Simulation summary

According to optB88-vdW, Sn3Pd2 in P6_3/mmc (remark: doubtful: it includes the strain energy of another functional's geometry) has a formation energy per atom of -0.41 eV per atom.